First-principles data

compound	system	theory	vanadium–nitrogen distance [Å]	shortest V–Br bond length (central atom to ligand) [Å]	longest centre–ligand distance r_max(V–Br) [Å]	smallest Br–V–Br valence angle [degrees]	θ_max(Br–V–Br) [degrees]	smallest Br–V–N valence angle [degrees]
gaseous V(NtBu)Br3⁺	doublet, cation of: tribromo(tert-butylimido)vanadium	ωB97X-D3(BJ)	1.657	2.227	2.232	111	116	99